Calculated properties

We ran r2SCAN meta-GGA on an isolated sheet of Pt3S2Te2Se2 and found that its mixing energy relative to isostructural Pt3S2Se4 and Pt3S2Te4 sheets is 6.444 meV atom⁻¹.
When an isolated sheet of Pt3S2Te3Se is calculated with PET-MAD-S 1.6 (machine-learned potential), the mixing energy relative to isostructural Pt3S2Se4 and Pt3S2Te4 sheets is 5.919 meV atom⁻¹.